## spinel CdAl₂Se₄
r2SCAN results
E_form: -0.92 eV/atom